Relaxed structures from a DFT study of a kink in the B step (close-packed, with a triangular microfacet) on the (111) surface of Rh (Fm-3m); unreconstructed, from the vicinal (17 19 9) surface with kinks 12.0 Å apart and terraces 7.7 Å wide

They can include metastable forms, forms that only their symmetry keeps from distorting, and reference structures, such as a clean host or a free molecule. Many lattices were held, and may come from another functional.

A slab (86 Rh atoms), relaxed in PBEsol:
86
Lattice="12.2292 0 0 1.4559 7.8724 0 0 0 23.9" pbc="T T F"
Rh 5.651 3.088 6.165
Rh 3.074 3.567 6.298
Rh 12.69 4.044 6.423
Rh 10.048 4.532 6.555
Rh 7.414 4.961 6.67
Rh 4.798 5.452 6.789
Rh 2.175 5.936 6.922
Rh 11.786 6.409 7.059
Rh 9.149 6.885 7.192
Rh 6.536 7.356 7.315
Rh 3.918 7.835 7.452
Rh 12.074 0.448 7.59
Rh 9.466 0.941 7.727
Rh 6.851 1.431 7.807
Rh 4.218 1.892 7.953
Rh 1.589 2.392 8.087
Rh 11.206 2.879 8.217
Rh 8.593 3.362 8.356
Rh 5.975 3.865 8.561
Rh 3.347 4.353 8.708
Rh 12.955 4.835 8.84
Rh 10.335 5.328 8.971
Rh 7.719 5.817 9.12
Rh 5.099 6.314 9.259
Rh 2.479 6.794 9.392
Rh 12.084 7.28 9.53
Rh 9.461 7.77 9.652
Rh 5.389 0.383 9.789
Rh 2.769 0.868 9.912
Rh 12.38 1.353 10.053
Rh 9.758 1.834 10.191
Rh 7.142 2.309 10.329
Rh 4.518 2.796 10.498
Rh 1.895 3.279 10.635
Rh 11.503 3.766 10.772
Rh 8.887 4.248 10.904
Rh 6.266 4.738 11.044
Rh 3.645 5.228 11.178
Rh 13.254 5.713 11.312
Rh 10.638 6.188 11.456
Rh 8.017 6.668 11.596
Rh 5.395 7.153 11.744
Rh 2.769 7.632 11.879
Rh 10.916 0.241 12.021
Rh 8.29 0.72 12.156
Rh 5.668 1.204 12.304
Rh 3.047 1.684 12.444
Rh 0.431 2.159 12.588
Rh 10.04 2.645 12.722
Rh 7.419 3.134 12.856
Rh 4.798 3.624 12.996
Rh 2.182 4.107 13.128
Rh 11.79 4.593 13.265
Rh 9.167 5.076 13.402
Rh 6.543 5.563 13.571
Rh 3.927 6.039 13.709
Rh 1.305 6.52 13.847
Rh 10.916 7.005 13.988
Rh 8.296 7.49 14.111
Rh 4.224 0.103 14.248
Rh 1.601 0.592 14.37
Rh 11.206 1.078 14.508
Rh 8.586 1.559 14.641
Rh 5.966 2.055 14.78
Rh 3.35 2.545 14.929
Rh 0.73 3.037 15.06
Rh 10.338 3.519 15.192
Rh 7.71 4.008 15.339
Rh 5.092 4.51 15.544
Rh 2.479 4.993 15.683
Rh 12.096 5.48 15.813
Rh 9.467 5.98 15.947
Rh 6.834 6.442 16.093
Rh 4.219 6.932 16.173
Rh 1.611 7.425 16.31
Rh 9.767 0.037 16.448
Rh 7.149 0.516 16.585
Rh 4.536 0.988 16.708
Rh 1.899 1.463 16.841
Rh 11.51 1.936 16.978
Rh 8.887 2.42 17.111
Rh 6.271 2.912 17.23
Rh 3.637 3.34 17.345
Rh 0.995 3.828 17.477
Rh 10.611 4.305 17.602
Rh 8.034 4.784 17.735

A slab (65 Rh atoms), relaxed in PBEsol:
65
Lattice="12.2292 0 0 1.4559 7.8724 0 0 0 20.9" pbc="T T F"
Rh 1.138 0.301 6.139
Rh 10.794 0.785 6.267
Rh 8.176 1.263 6.388
Rh 5.54 1.75 6.516
Rh 2.907 2.182 6.632
Rh 12.519 2.676 6.745
Rh 9.895 3.157 6.886
Rh 7.278 3.634 7.015
Rh 4.646 4.108 7.148
Rh 2.029 4.58 7.27
Rh 11.64 5.054 7.41
Rh 9.026 5.548 7.569
Rh 6.413 6.037 7.706
Rh 3.798 6.528 7.786
Rh 13.39 6.982 7.919
Rh 10.765 7.486 8.05
Rh 6.696 0.106 8.186
Rh 4.079 0.587 8.323
Rh 1.465 1.088 8.521
Rh 11.064 1.575 8.666
Rh 8.444 2.058 8.8
Rh 5.825 2.545 8.924
Rh 3.206 3.038 9.07
Rh 12.812 3.527 9.217
Rh 10.19 4.009 9.367
Rh 7.568 4.49 9.507
Rh 4.946 4.976 9.636
Rh 2.326 5.461 9.771
Rh 11.936 5.946 9.898
Rh 9.314 6.431 10.032
Rh 6.701 6.912 10.161
Rh 4.08 7.393 10.306
Rh 0 0 10.45
Rh 9.605 0.48 10.594
Rh 6.984 0.96 10.739
Rh 4.371 1.442 10.868
Rh 1.749 1.927 11.002
Rh 11.359 2.411 11.129
Rh 8.739 2.896 11.264
Rh 6.117 3.382 11.393
Rh 3.496 3.863 11.533
Rh 0.873 4.345 11.683
Rh 10.479 4.834 11.83
Rh 7.86 5.328 11.976
Rh 5.241 5.814 12.1
Rh 2.621 6.297 12.234
Rh 12.221 6.784 12.379
Rh 9.606 7.285 12.577
Rh 6.989 7.766 12.714
Rh 2.92 0.386 12.85
Rh 0.295 0.89 12.981
Rh 9.887 1.344 13.114
Rh 7.272 1.835 13.194
Rh 4.659 2.324 13.331
Rh 2.045 2.818 13.49
Rh 11.656 3.293 13.63
Rh 9.039 3.765 13.752
Rh 6.407 4.239 13.885
Rh 3.79 4.715 14.014
Rh 1.166 5.196 14.155
Rh 10.778 5.691 14.268
Rh 8.145 6.123 14.384
Rh 5.509 6.609 14.512
Rh 2.891 7.087 14.633
Rh 12.547 7.571 14.761
